First-principles data

r2SCAN+rVV10 gives a surface Al atom (bonded to 3 O, and to F of the adsorbate; 0.2 Å above the adsorbate-free surface's top heavy atom) beside intact adsorbed SF6 on bare α-Al2O3(0001) (coverage 0.73 per nm²) a bond distance R(Al–O) of 1.70 Å and an interatomic distance of the Al-F bond (substrate to adsorbate) of 2.03 Å.
r2SCAN+rVV10 gives an Al atom (in CH4AlO; bonded to O and C, and to 2 O of the surface) of the adsorbed product of the step O-AlMe2* + H2O → O-AlMe(OH)* + CH4 (earlier: AlMe3 monomer binds at O-H and loses Me as CH4) on α-cristobalite SiO2(101) with 4.9 single silanols per nm² (coverage 0.61 per nm²) (remark: the product may have lower forms) a bond distance R(Al–O) of 1.74 Å, a bond distance R(Al–C) of 1.94 Å, a distance from Al to the nearest surface O atom of 1.73 Å, a distance from Al to the farthest surface O atom bonded to it of 1.98 Å and a height above the topmost non-hydrogen atom of the adsorbate-free surface of 0.9 Å.